First-principles data

transition-state theory on r²SCAN-D4//PBE0-D3(BJ) gives the gas-phase reaction Sn(iPr)(NMe2)3 + HF → SnF(NMe2)3 + C3H8 (remark: not checked against measurements; the barrier from the reactants' complex may be much higher) a log10(k′/s⁻¹), with k′ the pseudo-first-order rate constant at 100 Pa co-reactant and 200 °C of -4.6, a log10(k′/s⁻¹), with k′ the pseudo-first-order rate constant at 100 Pa co-reactant and 300 °C of -3.3 and a log10(k′/s⁻¹), with k′ the pseudo-first-order rate constant at 100 Pa co-reactant and 400 °C of -2.4.

transition-state theory on ωB97M(2)//PBE0-D3(BJ) predicts that the gas-phase reaction Ti(OEt)4 + H2S → Ti(OEt)3(SH) + EtOH (remark: not checked against measurements; the saddle lies below the separated products; the barrier from the reactants' complex may be much higher) has a log10(k′/s⁻¹), with k′ the pseudo-first-order rate constant at 100 Pa co-reactant and 200 °C of -1.6, a log10(k′/s⁻¹), with k′ the pseudo-first-order rate constant at 100 Pa co-reactant and 300 °C of -1.0 and a log10(k′/s⁻¹), with k′ the pseudo-first-order rate constant at 100 Pa co-reactant and 400 °C of -0.6.

transition-state theory on r²SCAN-D4//PBE0-D3(BJ) predicts that the gas-phase reaction BBr3 + NH3 → BBr2(NH2) + HBr (remark: not checked against measurements; the barrier from the reactants' complex may be much higher) has a log10(k′/s⁻¹), with k′ the pseudo-first-order rate constant at 100 Pa co-reactant and 200 °C of 3.6, a log10(k′/s⁻¹), with k′ the pseudo-first-order rate constant at 100 Pa co-reactant and 300 °C of 3.4 and a log10(k′/s⁻¹), with k′ the pseudo-first-order rate constant at 100 Pa co-reactant and 400 °C of 3.3.

transition-state theory on CCSD(T)//ωB97M-V predicts that the gas-phase reaction RhCp(chd) + NH3 → Rh(NH2)(chd) + CpH (chd: 1,3-cyclohexadiene) (remark: not checked against measurements; the saddle lies below the separated products; the barrier from the reactants' complex may be much higher) has a log10(k′/s⁻¹), with k′ the pseudo-first-order rate constant at 100 Pa co-reactant and 200 °C of -16.7, a log10(k′/s⁻¹), with k′ the pseudo-first-order rate constant at 100 Pa co-reactant and 300 °C of -13.4 and a log10(k′/s⁻¹), with k′ the pseudo-first-order rate constant at 100 Pa co-reactant and 400 °C of -11.1.

transition-state theory on PBE0-D3(BJ) gives the gas-phase reaction Sb(SiMe3)3 + H2O → Sb(SiMe3)2(OH) + SiHMe3 (remark: not checked against measurements; the barrier from the reactants' complex may be much higher) a log10(k′/s⁻¹), with k′ the pseudo-first-order rate constant at 100 Pa co-reactant and 200 °C of -21.2, a log10(k′/s⁻¹), with k′ the pseudo-first-order rate constant at 100 Pa co-reactant and 300 °C of -16.9 and a log10(k′/s⁻¹), with k′ the pseudo-first-order rate constant at 100 Pa co-reactant and 400 °C of -14.0.

transition-state theory on PBE0-D3(BJ) predicts that the gas-phase reaction La(dmap)3 + H2O → La(OH)(dmap)2 + Hdmap (dmap: 1-dimethylamino-2-propoxo) (remark: not checked against measurements; the saddle lies below the separated products; the reactants first form a complex; the barrier from the reactants' complex may be much higher) has a log10(k′/s⁻¹), with k′ the pseudo-first-order rate constant at 100 Pa co-reactant and 200 °C of 4.7, a log10(k′/s⁻¹), with k′ the pseudo-first-order rate constant at 100 Pa co-reactant and 300 °C of 5.6 and a log10(k′/s⁻¹), with k′ the pseudo-first-order rate constant at 100 Pa co-reactant and 400 °C of 6.2.

transition-state theory on ωB97M(2)//PBE0-D3(BJ) gives the gas-phase reaction AsMe3 + NH3 → AsMe2(NH2) + CH4 (remark: not checked against measurements; the barrier from the reactants' complex may be much higher) a log10(k′/s⁻¹), with k′ the pseudo-first-order rate constant at 100 Pa co-reactant and 200 °C of -25.9, a log10(k′/s⁻¹), with k′ the pseudo-first-order rate constant at 100 Pa co-reactant and 300 °C of -20.8 and a log10(k′/s⁻¹), with k′ the pseudo-first-order rate constant at 100 Pa co-reactant and 400 °C of -17.1.

transition-state theory on CCSD(T)//PBE0-D3(BJ) predicts that the gas-phase reaction Ir(EtCp)(chd) + NH3 → Ir(NH2)(chd) + EtCpH (chd: 1,3-cyclohexadiene) (remark: not checked against measurements; the saddle lies below the separated products; the barrier from the reactants' complex may be much higher) has a log10(k′/s⁻¹), with k′ the pseudo-first-order rate constant at 100 Pa co-reactant and 200 °C of -16.7, a log10(k′/s⁻¹), with k′ the pseudo-first-order rate constant at 100 Pa co-reactant and 300 °C of -13.4 and a log10(k′/s⁻¹), with k′ the pseudo-first-order rate constant at 100 Pa co-reactant and 400 °C of -11.1.

transition-state theory on r²SCAN-D4//PBE0-D3(BJ) gives the gas-phase reaction AlMe2(OiPr) + H2O → AlMe2(OH) + iPrOH (remark: not checked against measurements; the saddle lies below the separated products; the reactants first form a complex; the barrier from the reactants' complex may be much higher; at the collision or kT/h limit) a log10(k′/s⁻¹), with k′ the pseudo-first-order rate constant at 100 Pa co-reactant and 300 °C of 6.9 and a log10(k′/s⁻¹), with k′ the pseudo-first-order rate constant at 100 Pa co-reactant and 400 °C of 6.9.

transition-state theory on ωB97M(2)//PBE0-D3(BJ) gives the gas-phase reaction PdCp(allyl) + NH3 → PdCp(NH2) + propene (remark: not checked against measurements; the saddle lies below the separated products; a ground state's spin is unsure; the barrier from the reactants' complex may be much higher) a log10(k′/s⁻¹), with k′ the pseudo-first-order rate constant at 100 Pa co-reactant and 200 °C of -9.9, a log10(k′/s⁻¹), with k′ the pseudo-first-order rate constant at 100 Pa co-reactant and 300 °C of -7.8 and a log10(k′/s⁻¹), with k′ the pseudo-first-order rate constant at 100 Pa co-reactant and 400 °C of -6.2.

transition-state theory on ωB97M-V//PBE0-D3(BJ) gives the gas-phase reaction RuCp(allyl)(CO) + H2 → Ru(allyl)H(CO) + CpH (remark: not checked against measurements; the saddle lies below the separated products; oxidative addition wasn't searched) a log10(k′/s⁻¹), with k′ the pseudo-first-order rate constant at 100 Pa co-reactant and 200 °C of -18.4, a log10(k′/s⁻¹), with k′ the pseudo-first-order rate constant at 100 Pa co-reactant and 300 °C of -14.4 and a log10(k′/s⁻¹), with k′ the pseudo-first-order rate constant at 100 Pa co-reactant and 400 °C of -11.5.

transition-state theory on r²SCAN-D4//PBE0-D3(BJ) gives the gas-phase reaction MgMe2 + H2O → MgMe(OH) + CH4 (remark: not checked against measurements; the reactants first form a complex; the barrier from the reactants' complex may be much higher; at the collision or kT/h limit) a log10(k′/s⁻¹), with k′ the pseudo-first-order rate constant at 100 Pa co-reactant and 200 °C of 7.0, a log10(k′/s⁻¹), with k′ the pseudo-first-order rate constant at 100 Pa co-reactant and 300 °C of 7.0 and a log10(k′/s⁻¹), with k′ the pseudo-first-order rate constant at 100 Pa co-reactant and 400 °C of 6.9.

transition-state theory on r²SCAN-D4//PBE0-D3(BJ) gives the gas-phase reaction SiMe3Cl + NH3 → SiMe2Cl(NH2) + CH4 (remark: not checked against measurements; the barrier from the reactants' complex may be much higher) a log10(k′/s⁻¹), with k′ the pseudo-first-order rate constant at 100 Pa co-reactant and 200 °C of -21.0, a log10(k′/s⁻¹), with k′ the pseudo-first-order rate constant at 100 Pa co-reactant and 300 °C of -16.9 and a log10(k′/s⁻¹), with k′ the pseudo-first-order rate constant at 100 Pa co-reactant and 400 °C of -14.0.

transition-state theory on r²SCAN-D4//PBE0-D3(BJ) predicts that the gas-phase reaction Bi(OiPr)3 + NH3 → Bi(NH2)(OiPr)2 + iPrOH (remark: not checked against measurements; the saddle lies below the separated products; the barrier from the reactants' complex may be much higher) has a log10(k′/s⁻¹), with k′ the pseudo-first-order rate constant at 100 Pa co-reactant and 200 °C of -1.0, a log10(k′/s⁻¹), with k′ the pseudo-first-order rate constant at 100 Pa co-reactant and 300 °C of -0.3 and a log10(k′/s⁻¹), with k′ the pseudo-first-order rate constant at 100 Pa co-reactant and 400 °C of 0.2.

transition-state theory on CCSD(T)//PBE0-D3(BJ) predicts that the gas-phase reaction RhCp(C2H4)2 + NH3 → Rh(NH2)(C2H4)2 + CpH (remark: not checked against measurements; the saddle lies below the separated products; the barrier from the reactants' complex may be much higher) has a log10(k′/s⁻¹), with k′ the pseudo-first-order rate constant at 100 Pa co-reactant and 200 °C of -17.1, a log10(k′/s⁻¹), with k′ the pseudo-first-order rate constant at 100 Pa co-reactant and 300 °C of -13.7 and a log10(k′/s⁻¹), with k′ the pseudo-first-order rate constant at 100 Pa co-reactant and 400 °C of -11.4.

transition-state theory on ωB97M(2)//ωB97M-V gives the gas-phase reaction NbI5 + NH3 → NbI4(NH2) + HI (remark: not checked against measurements; the barrier from the reactants' complex may be much higher) a log10(k′/s⁻¹), with k′ the pseudo-first-order rate constant at 100 Pa co-reactant and 200 °C of -3.0, a log10(k′/s⁻¹), with k′ the pseudo-first-order rate constant at 100 Pa co-reactant and 300 °C of -2.1 and a log10(k′/s⁻¹), with k′ the pseudo-first-order rate constant at 100 Pa co-reactant and 400 °C of -1.4.

transition-state theory on CCSD(T)//PBE0-D3(BJ) predicts that the gas-phase reaction Rh(allyl)3 + NH3 → Rh(allyl)2(NH2) + propene (remark: not checked against measurements; the barrier from the reactants' complex may be much higher) has a log10(k′/s⁻¹), with k′ the pseudo-first-order rate constant at 100 Pa co-reactant and 200 °C of -14.0, a log10(k′/s⁻¹), with k′ the pseudo-first-order rate constant at 100 Pa co-reactant and 300 °C of -11.1 and a log10(k′/s⁻¹), with k′ the pseudo-first-order rate constant at 100 Pa co-reactant and 400 °C of -9.0.

transition-state theory on PBE0-D3(BJ) gives the gas-phase reaction Al(NEtMe)3 + H2S → Al(NEtMe)2(SH) + HNEtMe (remark: not checked against measurements; the reactants first form a complex; the barrier from the reactants' complex may be much higher) a log10(k′/s⁻¹), with k′ the pseudo-first-order rate constant at 100 Pa co-reactant and 200 °C of 4.6, a log10(k′/s⁻¹), with k′ the pseudo-first-order rate constant at 100 Pa co-reactant and 300 °C of 4.1 and a log10(k′/s⁻¹), with k′ the pseudo-first-order rate constant at 100 Pa co-reactant and 400 °C of 3.8.

transition-state theory on r²SCAN-D4//PBE0-D3(BJ) gives the gas-phase reaction Ti(NEtMe)4 + NH3 → Ti(NH2)(NEtMe)3 + HNEtMe (remark: not checked against measurements; the barrier from the reactants' complex may be much higher) a log10(k′/s⁻¹), with k′ the pseudo-first-order rate constant at 100 Pa co-reactant and 200 °C of -4.1, a log10(k′/s⁻¹), with k′ the pseudo-first-order rate constant at 100 Pa co-reactant and 300 °C of -3.2 and a log10(k′/s⁻¹), with k′ the pseudo-first-order rate constant at 100 Pa co-reactant and 400 °C of -2.4.

transition-state theory on r²SCAN-D4//PBE0-D3(BJ) predicts that the gas-phase reaction Ta(OtBu)5 + H2S → Ta(OtBu)4(SH) + tBuOH (remark: not checked against measurements; the saddle lies below the separated products; the barrier from the reactants' complex may be much higher) has a log10(k′/s⁻¹), with k′ the pseudo-first-order rate constant at 100 Pa co-reactant and 200 °C of 1.5, a log10(k′/s⁻¹), with k′ the pseudo-first-order rate constant at 100 Pa co-reactant and 300 °C of 1.5 and a log10(k′/s⁻¹), with k′ the pseudo-first-order rate constant at 100 Pa co-reactant and 400 °C of 1.5.

transition-state theory on ωB97M-V//PBE0-D3(BJ) predicts that the gas-phase reaction ReO3Me + HF → ReO3F + CH4 (remark: not checked against measurements; the barrier from the reactants' complex may be much higher) has a log10(k′/s⁻¹), with k′ the pseudo-first-order rate constant at 100 Pa co-reactant and 200 °C of -12.9, a log10(k′/s⁻¹), with k′ the pseudo-first-order rate constant at 100 Pa co-reactant and 300 °C of -10.2 and a log10(k′/s⁻¹), with k′ the pseudo-first-order rate constant at 100 Pa co-reactant and 400 °C of -8.3.

transition-state theory on CCSD(T)//PBE0-D3(BJ) gives the gas-phase reaction SeF2 + H2O → SeF(OH) + HF (remark: not checked against measurements; the barrier from the reactants' complex may be much higher) a log10(k′/s⁻¹), with k′ the pseudo-first-order rate constant at 100 Pa co-reactant and 200 °C of -10.1, a log10(k′/s⁻¹), with k′ the pseudo-first-order rate constant at 100 Pa co-reactant and 300 °C of -7.8 and a log10(k′/s⁻¹), with k′ the pseudo-first-order rate constant at 100 Pa co-reactant and 400 °C of -6.3.

transition-state theory on PBE0-D3(BJ) gives the gas-phase reaction Cr(acac)3 + NH3 → Cr(NH2)(acac)2 + Hacac (acac: acetylacetonato) (remark: not checked against measurements; the saddle lies below the separated products; the barrier from the reactants' complex may be much higher) a log10(k′/s⁻¹), with k′ the pseudo-first-order rate constant at 100 Pa co-reactant and 200 °C of -11.1, a log10(k′/s⁻¹), with k′ the pseudo-first-order rate constant at 100 Pa co-reactant and 300 °C of -8.6 and a log10(k′/s⁻¹), with k′ the pseudo-first-order rate constant at 100 Pa co-reactant and 400 °C of -6.8.

transition-state theory on ωB97M-V//PBE0-D3(BJ) gives the gas-phase reaction Hf(NEt2)4 + NH3 → Hf(NH2)(NEt2)3 + HNEt2 (remark: not checked against measurements; the barrier from the reactants' complex may be much higher) a log10(k′/s⁻¹), with k′ the pseudo-first-order rate constant at 100 Pa co-reactant and 200 °C of -0.5, a log10(k′/s⁻¹), with k′ the pseudo-first-order rate constant at 100 Pa co-reactant and 300 °C of -0.1 and a log10(k′/s⁻¹), with k′ the pseudo-first-order rate constant at 100 Pa co-reactant and 400 °C of 0.3.

transition-state theory on ωB97M(2)//PBE0-D3(BJ) gives the gas-phase reaction Sn(NEtMe)4 + H2O → Sn(NEtMe)3(OH) + HNEtMe (remark: not checked against measurements; the reactants first form a complex; the barrier from the reactants' complex may be much higher) a log10(k′/s⁻¹), with k′ the pseudo-first-order rate constant at 100 Pa co-reactant and 200 °C of 0.9, a log10(k′/s⁻¹), with k′ the pseudo-first-order rate constant at 100 Pa co-reactant and 300 °C of 1.1 and a log10(k′/s⁻¹), with k′ the pseudo-first-order rate constant at 100 Pa co-reactant and 400 °C of 1.2.

transition-state theory on r²SCAN-D4//PBE0-D3(BJ) gives the gas-phase reaction MoCpH(CO)3 + NH3 → MoCp(NH2)(CO)3 + H2 (remark: not checked against measurements; the barrier from the reactants' complex may be much higher) a log10(k′/s⁻¹), with k′ the pseudo-first-order rate constant at 100 Pa co-reactant and 200 °C of -26.7, a log10(k′/s⁻¹), with k′ the pseudo-first-order rate constant at 100 Pa co-reactant and 300 °C of -21.6 and a log10(k′/s⁻¹), with k′ the pseudo-first-order rate constant at 100 Pa co-reactant and 400 °C of -18.0.

transition-state theory on ωB97M-V//PBE0-D3(BJ) gives the gas-phase reaction SiH2Br2 + H2O → SiH2Br(OH) + HBr (remark: not checked against measurements; the barrier from the reactants' complex may be much higher) a log10(k′/s⁻¹), with k′ the pseudo-first-order rate constant at 100 Pa co-reactant and 200 °C of -2.7, a log10(k′/s⁻¹), with k′ the pseudo-first-order rate constant at 100 Pa co-reactant and 300 °C of -1.8 and a log10(k′/s⁻¹), with k′ the pseudo-first-order rate constant at 100 Pa co-reactant and 400 °C of -1.1.

transition-state theory on PBE0-D3(BJ) gives the gas-phase reaction GaI3 + H2S → GaI2(SH) + HI (remark: not checked against measurements; the saddle lies below the separated products; the barrier from the reactants' complex may be much higher) a log10(k′/s⁻¹), with k′ the pseudo-first-order rate constant at 100 Pa co-reactant and 200 °C of 0.2, a log10(k′/s⁻¹), with k′ the pseudo-first-order rate constant at 100 Pa co-reactant and 300 °C of 0.6 and a log10(k′/s⁻¹), with k′ the pseudo-first-order rate constant at 100 Pa co-reactant and 400 °C of 1.0.

transition-state theory on CCSD(T)//PBE0-D3(BJ) gives the gas-phase reaction SiMe2(NMe2)2 + H2O → SiMe2(NMe2)(OH) + HNMe2 (remark: not checked against measurements; the barrier from the reactants' complex may be much higher) a log10(k′/s⁻¹), with k′ the pseudo-first-order rate constant at 100 Pa co-reactant and 200 °C of -8.0, a log10(k′/s⁻¹), with k′ the pseudo-first-order rate constant at 100 Pa co-reactant and 300 °C of -6.3 and a log10(k′/s⁻¹), with k′ the pseudo-first-order rate constant at 100 Pa co-reactant and 400 °C of -5.0.

transition-state theory on ωB97M-V//PBE0-D3(BJ) predicts that the gas-phase reaction Ru(acac)2(CO)2 + NH3 → Ru(NH2)(acac)(CO)2 + Hacac (acac: acetylacetonato) (remark: not checked against measurements; the saddle lies below the separated products; a lower saddle may have been missed; the barrier from the reactants' complex may be much higher) has a log10(k′/s⁻¹), with k′ the pseudo-first-order rate constant at 100 Pa co-reactant and 200 °C of -8.2, a log10(k′/s⁻¹), with k′ the pseudo-first-order rate constant at 100 Pa co-reactant and 300 °C of -6.3 and a log10(k′/s⁻¹), with k′ the pseudo-first-order rate constant at 100 Pa co-reactant and 400 °C of -5.0.

transition-state theory on ωB97M(2)//PBE0-D3(BJ) predicts that the gas-phase reaction In(OMe)3 + H2O → In(OH)(OMe)2 + MeOH (remark: not checked against measurements; the saddle lies below the separated products; the reactants first form a complex; the barrier from the reactants' complex may be much higher) has a log10(k′/s⁻¹), with k′ the pseudo-first-order rate constant at 100 Pa co-reactant and 400 °C of 6.4.

transition-state theory on ωB97M(2)//PBE0-D3(BJ) gives the gas-phase reaction Ir(EtCp)(chd) + H2 → IrH(chd) + EtCpH (chd: 1,3-cyclohexadiene) (remark: not checked against measurements; the saddle lies below the separated products; oxidative addition wasn't searched) a log10(k′/s⁻¹), with k′ the pseudo-first-order rate constant at 100 Pa co-reactant and 200 °C of -19.9, a log10(k′/s⁻¹), with k′ the pseudo-first-order rate constant at 100 Pa co-reactant and 300 °C of -14.6 and a log10(k′/s⁻¹), with k′ the pseudo-first-order rate constant at 100 Pa co-reactant and 400 °C of -10.8.